Calculated properties

compound & space group & functional & plasma energy [eV] & rms electron group velocity at E$_{F}$ [×10⁵ m/s] & ρ$_{0}$ × λ [×10⁻¹⁶ Ω m²] & ω$_{p}$,min [eV] & largest principal value of ω$_{p}$ [eV] & product of resistivity and electron mean free path along the most favourable axis [×10⁻¹⁶ Ω m²] \\
\hline
CaCuSb$_{2}$ & P4/nmm, #129 & r2SCAN meta-GGA & 4.70 & 6.89 & 17.0 & 2.57 & 5.46 & 13.0 \\
Zr$_{2}$Co$_{3}$Ga$_{5}$ & Ibam, #72 & r2SCAN meta-GGA & 1.92 & 2.71 & 39.1 & 1.77 & 2.11 & 31.0 \\
Hf$_{3}$RhPd$_{2}$Al$_{3}$ & P$\bar{6}$2m, #189 & r2SCAN meta-GGA & 3.20 & 3.08 & 18.4 & 1.69 & 5.01 & 8.69 \\
Pd$_{12}$Sn$_{3}$Ge & P4/mmm, #123 & r2SCAN meta-GGA & 1.86 & 2.87 & 50.2 & 1.79 & 1.90 & 49.6 \\
Ti$_{5}$Rh$_{6}$Pd & Immm, #71 & r2SCAN meta-GGA & 2.67 & 2.41 & 18.8 & 2.36 & 3.11 & 12.9 \\
CaZn$_{3}$Sb$_{3}$ & P6$_{3}$/m, #176 & r2SCAN+rVV10 & 2.45 & 3.96 & 34.5 & 2.03 & 3.13 & 21.0 \\
LiEu$_{2}$H$_{4}$ & I4/mmm, #139 & r2SCAN meta-GGA & 1.76 & 1.63 & 31.5 & 1.73 & 1.80 & 30.5 \\
BaGa & Pnma, #62 & r2SCAN meta-GGA & 2.04 & 3.70 & 46.2 & 1.43 & 2.70 & 29.6 \\
double perovskite Sr$_{2}$GdIrO$_{6}$ & - & r2SCAN meta-GGA & 1.55 & 1.94 & 44.4 & 1.42 & 1.67 & 38.8 \\
CaY$_{2}$ScCo & P4/mmm, #123 & r2SCAN meta-GGA & 2.12 & 2.17 & 27.2 & 2.02 & 2.31 & 23.8 \\
GdC$_{2}$ (gadolinium dicarbide) & I4/mmm, #139 & r2SCAN meta-GGA & 5.96 & 8.76 & 12.5 & 5.91 & 6.04 & 12.0 \\
La$_{2}$CuZn$_{4}$Ga$_{3}$ & P$\bar{4}$m2, #115 & r2SCAN meta-GGA & 4.55 & 6.36 & 15.8 & 4.34 & 4.65 & 14.2 \\
Ba$_{3}$Pt$_{2}$Sb$_{4}$ & C2/m, #12 & r2SCAN+rVV10 & 1.82 & 3.82 & 61.5 & 1.29 & 2.24 & 44.2 \\
Ti$_{4}$Rh$_{3}$Zn & P4/mmm, #123 & r2SCAN meta-GGA & 3.77 & 3.20 & 12.2 & 3.38 & 3.95 & 10.8 \\
Fe$_{2}$Co$_{5}$ & C2/m, #12 & r2SCAN meta-GGA & 7.10 & 5.56 & 7.35 & 6.97 & 7.24 & 6.43 \\
Pr3Mn4Sn4 & Immm & r2SCAN meta-GGA & 1.73 & 2.27 & 40.7 & 1.62 & 1.82 & 37.2 \\